Simulation summary

Compound	Symmetry	Case	Functional	Remark	Diffusion barrier in the (001) plane without zero-point correction [eV]	Migration energy Em within the (001) plane including r2SCAN ZPE [eV]
Ti₂AlC	P6₃/mmc	Clᵢ migration	RPBE on rescaled r2SCAN geometries	not checked against measurements; a lower path may have been missed	1.02	1.00
VSi₂	P6₂22	Brᵢ migration, in its equilibrium configuration Br kicks out a host Si atom and occupies its site	RPBE on rescaled r2SCAN geometries	not checked against measurements; the lowest interstitial has a host atom off its site, which may take a high barrier to reach; in the undisturbed crystal it would dissolve less, bind to vacancies much more strongly and perhaps move faster; the small cell strains the saddle, raising its energy; by separate channels that join only at a higher energy	1.56	1.56
WSi₂	I4/mmm	Fᵢ migration	PBEsol on rescaled r2SCAN geometries	not checked against measurements	0.27	0.24
V2AlC	P63/mmc	N migration by the interstitial mechanism	RPBE on rescaled r2SCAN geometries	not checked against measurements	1.86	1.83
TiAl3	I4/mmm	S migration by the interstitial mechanism	r2SCAN+rVV10 on rescaled r2SCAN geometries	not checked against measurements	0.65	0.62